Simulation summary

GGA-PBEsol gives MgCd₄Se₅ (I4̄m2) (-1% [110] uniaxial strain) a volume per atom of 27.8 Å³/atom.
MACE-MPA-0+D3(BJ) (machine-learned potential) predicts that YSc₂In₂N₅ (Immm) (under biaxial strain of +0.8% in the (001) plane) has a volume per atom of 12.6 Å³/atom.
GGA-PBE predicts that TiTaRuCu (P4mm) has a volume per atom of 15.1 Å³/atom.
EAM (force field) predicts that AuCu₂ (P3̄m1) (-2% [0001] uniaxial strain) has a volume per atom of 13.1 Å³/atom.